1. Ni₅Co₄Fe₂Mn in Pmmm: PBE total magnetic moment per atom 1.4 μB/atom
2. InGaCuO4 in R3m, -1% uniaxial strain along [0001]: PW91 total magnetic moment per atom 0.1 μB/atom
3. Mn₂YGe₂C in P4/mmm, on the lattice of LaMn2Ge2C: PBE total magnetic moment per atom 0.3 μB/atom
4. Cu₃Co₃Sb₂ in P-4m2: PBE total magnetic moment per atom 0.3 μB/atom